Calculated properties

HSE06, as a correction to r²SCAN+rVV10 run on (100)-oriented double perovskite Ba2YBiO6 surface (remark: from the mean of two faces 0.6 eV apart; the crystal distorts in a learned potential) finished: ionisation energy by HSE06 = 5.67 eV, electron affinity by HSE06 = 1.73 eV